Calculated properties

Crystal	Symmetry	System	Method	Ionization potential [eV]
double perovskite Sr2AlTaO6	Fm-3m, No. 225	(100) slab, Sr2O2-terminated, with AlTaO4 beneath, from the bulk band edges	r²SCAN	4.16
Ba2Ge2Te5	Pna21, No. 33	(001) slab, terminated by a half-occupied layer of Te, with Te and Ge beneath, from the bulk band edges	HSE	5.83
Cu2Al2Se3S	C2, No. 5	(001) slab, Cu-terminated, with Se beneath, from the bulk band edges	HSE	5.84
CaTa2O6	C2/m	(010) surface, ending in CaTa2O6 over CaTa2O6, from the bulk band edges	r²SCAN	7.10